Simulation summary

Compound  Case  Functional  Remark  QTAIM charge of Sb at the transition state of migration [e]  Saddle-point net spin moment for migration [μB]  Sb nearest-neighbor distance at the top of the migration barrier [Å]  Elastic strain energy of the glass network at the migration transition state [eV]
an extra Sb atom in organosilicate glass (SiCOH) with one methyl group to three Si  charge 0, mean over cells  r2SCAN  the glass is a bond-switching model  0.10  1  2.53  1.44